| Crystal | Symmetry | Case | Functional | Result |
|---|---|---|---|---|
| V3Cu | Cmmm | at 5 GPa | r2SCAN | lowest zone-center optical phonon frequency (negative if imaginary) 101.2 cm⁻¹ |
| Ca2RhNiGe2 | P-4m2 | - | PBEsol | formation energy -0.6 eV atom⁻¹ |